First-principles data

| Formula | Symmetry | Method | Total magnetic moment per atom [μB/atom] |
|---|---|---|---|
| monoclinic Na$_2$GeReO$_6$ | P2$_1$/c | DFT-r2SCAN | 0.10 |